Computed values

## triclinic C14H12BrN5O2 (P-1)
r²SCAN+rVV10 results
mean Bader basin volume (C): 8.7 Å³
mean Bader basin volume (H): 4.6 Å³
mean Bader basin volume (O): 17.5 Å³
mean Bader basin volume (N): 16.2 Å³
mean Bader basin volume (Br): 42.5 Å³